First-principles data

crystal	space group	system	theory	lowest q = 0 optical phonon frequency ν<sub>opt</sub> (minus sign if imaginary) [1/cm]
BaCrO<sub>3</sub>	Pm-3m, No. 221	in the BaMoO<sub>3</sub> lattice	DFT-PBEsol	-326.8
BaSr<sub>2</sub>ZrAl<sub>2</sub>O<sub>9</sub>	P-3m1, No. 164	(0001) in-plane biaxial strain of -0.5%	DFT-PBEsol	102.8
CaYPd<sub>2</sub>	P4/mmm, No. 123	-	DFT (r2SCAN)	86.93
LaPd<sub>2</sub>In	R-3m, No. 166	-	DFT (r2SCAN)	71.64